Computed values

[PBEsol] ScAlWO6 [P312]: elastic-constant Debye temperature T_D = 584.1 K
[PBEsol] NbW2Au3 [P4/mmm] (remark: doubtful): free-carrier plasma energy in the c direction = 5.087 eV, c-axis resistivity–mean free path product = 14.77 10⁻¹⁶ Ω m²
[r2SCAN+SOC] Au₂CaP₂Sr [Imm2, #44]: formation energy = -1.04 eV atom⁻¹
[DD-r2SCANH+SOC] CsSrH2F [P4/mmm]: computed E_gap = 5.45 eV